DFT results

[hybrid DFT (HSE06)] C substituting for O near the a-HfO2/a-InGa3Zn2O8 interface, 6.8 Å into the amorphous InGa3Zn2O8 from interface 2 (remark: one site in one model; one charge is only metastable; the glass itself may hold the carrier; this method missed its lab check): thermodynamic transition level ε(0/-1) relative to the valence band maximum of amorphous InGa3Zn2O8 = 2.98 eV